Compound, Symmetry, Method, Mean atomic volume [Å3/atom]
rubidium thallium gallium fluoride RbTl2GaF6, "Fm-3m, #225", DFT (r2SCAN), 18.1
HfZrSiBr2, "P3m1, #156", r²SCAN+rVV10, 23.7
intermetallic Nb3Be2, "P4/mbm, #127", DFT (PBE), 14.3
DyInPb2, P4/mmm, DFT (r2SCAN), 27.1
intermetallic Ra2SrCa, "F-43m, #216", DFT (PBEsol), 54.4
intermetallic Nb3ReRu2, "P-3m1, #164", DFT (r2SCAN), 15.9
pyrochlore Mn2In2O7, -, DFT (r2SCAN), 10.4
YNiAsH, "P3m1, #156", DFT (r2SCAN), 13.9